First-principles data

Crystal  Case  Theory  Remark  Solution energy (taking up hexagonal Nd2O3 and giving off monoclinic ZrO2) [eV per Nd]  Change on doping in the vacuum-level step (face near the dopants minus far face) [eV]
free-standing ZrO2 slab (parent phase: monoclinic P21/c, orientation: (-111), cation layers: 6)  bare, doped with 2 Nd for Zr and 1 O vacancy per 44 Å² cell, dopants in the outermost cation layer  r2SCAN+rVV10  not checked against measurements  -0.428  -1.29